| Crystal | Space group | System | Method | Remark | Result |
|---|---|---|---|---|---|
| reaction RhCp(CO)2* + H* → Rh(CO)2* + CpH* on Rh(111) precovered with 12.7 H per nm² | - | 1.57 nm² cell | RPBE//rev-vdW-DF2 | the barrier may be too high, as the path starts above the reactants' lowest state; the clean surface's value is doubtful; no saddle was found on the path; the clean surface's cell may differ in width | shift in the gas-referenced energy maximum of the proposed path relative to the clean surface 1.99 eV |
| zincite (ZnO) | - | Sn at the Zn position, charge +1, spin 1/2, about C3v symmetry, nucleus: Zn with 4 O at 1.94 to 2.04 Å, 3.32 Å from the atom with the most spin, mean of 6 alike | HSE06 | probably depends on the cell's size; the isotropic part lacks core polarization | isotropic hyperfine coupling constant of ⁶⁷Zn 18.7 MHz; Zn-67 anisotropic HFCC A_dip (A∥ = A_iso + 2A_dip) 0.26 MHz |
| antiparallel bilayer SnSe2 with AbC AcB stacking | - | sites lettered from the bottom, anions in capitals, in an applied vertical field D/ε0, positive upward, atoms held fixed, steps are vacuum above minus below, without the applied field's own drop | r2SCAN+rVV10 | not checked against measurements | step in electrostatic potential at an applied E-field of 2 V nm⁻¹ 2144.5 mV |
| a-Al2O3 (7.2 OH/nm²) | - | reaction O-[C3H9Si]* + MoO2Cl2 → O-MoOCl2(O[C3H9Si])* at a full inhibitor layer of (dimethylamino)trimethylsilane (bound by SiMe3(NMe2) + H* → SiC3H9* + C2H7N; 2.7 per nm²), 1.11 nm² cell | r2SCAN+rVV10 | not checked against measurements; one patch of a glass that a learned potential made; the slab has a lower form | ETS relative to the separated reactants 0.46 eV; transition-state energy relative to the adsorbed state 1.10 eV; ΔE, separated reactants → adsorbed products -1.30 eV |
| hcp Ru(0001) / Al-terminated θ-CuAl2(110) junction | - | listed from the bottom up, matched at 13:4 surface cells, strained by up to 0.8%, each crystal's close-packed rows turned from the last one's by 14° | r2SCAN | this method missed its lab check; an idealized interface | W_adh, CuAl2 on Ru 3.12 J/m² |
| Si2N2O (amorphous surface, NH2: 1.7 nm⁻², OH: 3.4 nm⁻², NH: 3.4 nm⁻²) | - | band of the bend of OH bonded to Si (mixed with the antisymmetric Si-N stretch of NH bonded to two Si; the 2nd highest in wavenumber of 3 such; one mode per cell), 1.2 nm² cell | rev-vdW-DF2 | such values missed their lab check in r2SCAN+rVV10; one small patch, and a learned potential made the glass | ω_harm 910 1/cm |
| Co/TiN(111) (single adatom, 1 ML NH adsorbed at next-layer N sites) | - | unreacted with the surface | RPBE | the same calculation in r2SCAN+rVV10 missed its lab check; an idealized termination | atomic binding energy to the surface, referenced to the atom in vacuum (positive if bound) 2.39 eV |
| (2×1)-reconstructed Si(100) carrying one H on every dimer atom | - | etch step (*Si)2(*SiH)SiH + Cl2(g) → (*Si)2SiHCl + *SiHCl (Cl2 breaking the Si-Si dimer bond), 1.18 nm² cell | RPBE//r2SCAN+rVV10 | not checked against measurements | adsorption energy E_ads prior to reaction, with negative values for exothermic adsorption 0.15 eV; E(product) − E(separated reactants) -2.61 eV |
| a free-standing (100) film of 6 cation layers cut from polar orthorhombic (Pca21) ZrO2 | - | polar axis c, 1×2 cell, bare, doped with 1 Si for Zr per 51 Å² cell, dopants in the second cation layer | r2SCAN+rVV10 | not checked against measurements; includes the doped film's leaving its phase | mean CN_eff(Si) 4.0; average nearest-neighbor bond length of Si 1.670 Å; average q_Bader(Si) 3.20 e; mean change in the vectors of bonds distant from the dopant sites 0.30 Å |
| aqueous cleavage of the As-O bond of As(OH)2-OAs(OH)2 (a cluster model of the native oxide of a III-V compound of As) by HF2⁻ | - | 3 further explicit waters, etchant at 1 mol/L, direct path with no adduct | ωB97M-V/SMD//B3LYP-D4 | this method missed its lab check | complexation free energy at 25 °C (reactant complex minus separated reactants) 3.8 kJ/mol; transition-state free energy relative to infinitely separated reactants at 25 °C (As–F bond forms as As–O bond breaks, with H transfer) 58.8 kJ/mol; relative Gibbs energy of the post-reaction complex (25 °C, separated reactants as zero) 5.8 kJ/mol |
| amorphous In-Ga-Zn oxide (In:Ga:Zn = 2:1:3) | - | O atom (of those within 4 Å) whose 1s level changes most at an O vacancy holding one H (charge +1) | LAK ΔSCF on r2SCAN geometries | not checked against measurements; a learned potential made the glass; without the cell's charged background, about 0.2 eV higher per unit of positive charge | mean O 1s binding energy of 6 sites minus that of all O atoms in the defect-free film -0.02 eV; O 1s chemical shift with respect to the average O 1s binding energy in the defect-free film, lowest of 6 sites -0.55 eV; O 1s core-level binding energy shift relative to the O average in the defect-free film (maximum over 6 sites) 0.75 eV |
| Cu | Fm-3m | ruthenium impurity atom on the (111) facet, unreconstructed, with the A step (close-packed, with a square microfacet), on the vicinal (557) surface with terraces 12.4 Å wide, one Ru per 7.6 Å of step, with Ru in place of a step-edge Cu atom | RPBE on rescaled PBEsol geometries | - | magnetic moment on the Ru atom 1.2 μB |
| amorphous SiO2 with 4.1 OH per nm² | - | reaction O-H* + Ru(EtCp)(NC4H4) → O-Ru(EtCp)* + pyrrole (Ru(EtCp)(NC4H4) = (ethylcyclopentadienyl)(pyrrolyl)ruthenium) at a full inhibitor layer of bis(dimethylamino)dimethylsilane (bound by SiMe2(NMe2)2 + H* → SiC4H12N* + C2H7N; 2.1 per nm²), 1.45 nm² cell, gas at 10 Pa | transition-state theory on optB88-vdW//r2SCAN+rVV10 | not checked against measurements; one patch of a glass that a learned potential made; the slab has a lower form; with estimated vibrations | kB T² d ln k_des/dT for the gaseous product at 250 °C 0.82 eV; base-10 logarithm of the product desorption rate constant in s⁻¹ at 250 °C 9.8 |
| InP | F-43m | under a constant hydrostatic tension of 2 GPa, in tension along [111], other stresses relaxed, stress and strain counted from the hydrostatic state | r2SCAN | - | deformation enthalpy at 1% elongation 0.9 meV per atom; deformation enthalpy at 2.5% elongation 5.4 meV per atom; deformation enthalpy at 5% elongation 21.2 meV per atom; deformation enthalpy at 7.5% elongation 46.1 meV per atom; deformation enthalpy at 10% elongation 78.6 meV per atom; deformation enthalpy at 12.5% elongation 116.6 meV per atom |
| N + Pt system (two neutral atoms in free space) | - | lowest electronic state found, relative to the separate atoms | scalar-relativistic MP2 | not checked against measurements; lacks spin-orbit coupling, which matters here | two-body interaction energy at 0.8 Å separation 141.2 eV; two-body interaction energy at 0.9 Å separation 79.25 eV; two-body interaction energy at 1 Å separation 43.80 eV; two-body interaction energy at 1.1 Å separation 22.83 eV; two-body interaction energy at 1.2 Å separation 10.22 eV; two-body interaction energy at 1.3 Å separation 2.750 eV |
| gaseous SiH3(NCO) | - | name: (isocyanato)silane | binary-encounter-Bethe (BEB) theory on Hartree-Fock orbitals with an ωB97M-V threshold | not checked against measurements | total ionisation cross section σ_ion for 12 eV electrons 0.152 Å²; total ionisation cross section σ_ion for 15 eV electrons 0.779 Å²; total ionisation cross section σ_ion for 20 eV electrons 2.34 Å²; total ionisation cross section σ_ion for 30 eV electrons 5.05 Å²; total ionisation cross section σ_ion for 50 eV electrons 7.38 Å²; total ionisation cross section σ_ion for 70 eV electrons 7.99 Å² |